rhombohedral VAlCSi (space group R3m, rhombohedral) by PET-OMat-S (machine-learned potential) → volume 12.0 Å³ per atom
hexagonal GaAs (space group P63/mmc, hexagonal), at a pressure of 1.5 GPa by GFN1-xTB (tight binding) → elastic constant C44 5.72 GPa, Poisson's ratio (Hill average) 0.322; vs experimental value: GaAs (sphalerite, F-43m) at ambient pressure: Poisson's ratio 0.29
cubic CaCdCo4O8 (space group F-43m, cubic) by PBEsol → calculated smallest direct gap 0.550 eV
trigonal InGaAlN3 (space group P3m1, trigonal) by PET-OMat-S (machine-learned potential) → volume 10.4 Å³ per atom